Simulation summary

PBEsol run on GaInSc2N4 (P2/m), +2.4% biaxial strain in the (001) plane, other dimensions held finished: energy relative to the unstrained structure = 18.44 meV per atom, half-trace of the in-plane stress tensor (compression negative) = 10.97 GPa
r2SCAN run on Ba2MgInZn2Ga4 (C222), -1.5% biaxial strain in the (001) plane finished: energy relative to the unstrained structure = 3.484 meV per atom, half-trace of the in-plane stress tensor (compression negative) = -1.607 GPa
SevenNet-0 (machine-learned potential) run on Sr5BaSSe3Te2 (Cm), -1.6% uniaxial strain along [100] finished: energy relative to the unstrained structure = 1.663 meV per atom, uniaxial stress σ (positive in tension) = -0.988 GPa
PET-OMat-S+D3(BJ) (machine-learned potential) run on Li2O (Fm-3m), +2.25% shear strain between [001] and [110] finished: energy relative to the unstrained structure = 0.844 meV per atom, σ_shear = 1.576 GPa
optB88-vdW run on Si2CSn (Fmm2), +1.2% biaxial strain in the (001) plane finished: energy relative to the unstrained structure = 3.151 meV per atom, half-trace of the in-plane stress tensor (compression negative) = 2.139 GPa
PBEsol run on ordered Sn0.25Si0.75 (Imm2), +1.6% uniaxial strain along [001] finished: energy relative to the unstrained structure = 2.240 meV per atom, uniaxial stress σ (positive in tension) = 1.908 GPa
PET-OMAD-S (machine-learned potential) run on Sc2Ag2S3Se (C2), +2% biaxial strain in the (001) plane finished: energy relative to the unstrained structure = 2.478 meV per atom, half-trace of the in-plane stress tensor (compression negative) = 0.800 GPa
PBEsol run on In2Ag2SeS3 (C2), +1.5% biaxial strain in the (001) plane, other dimensions held finished: energy relative to the unstrained structure = 4.327 meV per atom, half-trace of the in-plane stress tensor (compression negative) = 1.820 GPa
HISS run on BiY2O2 (I4/mmm), +3% uniaxial strain along [100] (remark: doubtful) finished: energy relative to the unstrained structure = 5.120 meV per atom
PET-MAD-S 1.6 (machine-learned potential) run on NH4At (Imm2), +2% biaxial strain in the (001) plane, other dimensions held finished: energy relative to the unstrained structure = 0.935 meV per atom, half-trace of the in-plane stress tensor (compression negative) = 0.403 GPa
PET-OMat-S (machine-learned potential) run on AlZnNi3Ca (P2/m), -1.5% uniaxial strain along [100] finished: energy relative to the unstrained structure = 1.387 meV per atom, uniaxial stress σ (positive in tension) = -1.982 GPa
r²SCAN+SOC run on Sn8AuAg (C222), -2% biaxial strain in the (100) plane (remark: doubtful) finished: energy relative to the unstrained structure = 4.864 meV per atom
r2SCAN run on AlGa3InN5 (R3m), -1.6% biaxial strain in the (0001) plane finished: energy relative to the unstrained structure = 8.039 meV per atom, half-trace of the in-plane stress tensor (compression negative) = -6.890 GPa
r2SCAN run on BaCN2 (R-3m), -0.5% biaxial strain in the (0001) plane finished: energy relative to the unstrained structure = 0.330 meV per atom, half-trace of the in-plane stress tensor (compression negative) = -0.358 GPa
PET-OMAD-S (machine-learned potential) run on AlGa2N3 (Imm2), +1% biaxial strain in the (001) plane finished: energy relative to the unstrained structure = 1.747 meV per atom, half-trace of the in-plane stress tensor (compression negative) = 2.488 GPa
LDA run on Cs2H2FCl3 (Fmm2), -1.2% uniaxial strain along [100] finished: energy relative to the unstrained structure = 0.183 meV per atom, uniaxial stress σ (positive in tension) = -0.194 GPa